1. CH<sub>2</sub>CCH<sub>2</sub> on Al/Cu-terminated η2-CuAl(001) (axis setting b < c < a): detailed balance with unit sticking on optB88-vdW//rev-vdW-DF2 (remark: the same calculation in rev-vdW-DF2 missed its lab check on binding energies) log10 of the desorption rate constant in s⁻¹ (200 °C) -7.9, log10 of the desorption rate constant in s⁻¹ (300 °C) -3.4, log10 of the desorption rate constant in s⁻¹ (400 °C) -0.3
2. cyclo[CH<sub>2</sub>CH<sub>2</sub>CH<sub>2</sub>CHCH](ads) on NiAl(100), Al-terminated: detailed balance with unit sticking on RPBE//rev-vdW-DF2 (remark: the same calculation in rev-vdW-DF2 missed its lab check on binding energies) log10 of the desorption rate constant in s⁻¹ (200 °C) 8.9, log10 of the desorption rate constant in s⁻¹ (300 °C) 10.4, log10 of the desorption rate constant in s⁻¹ (400 °C) 11.5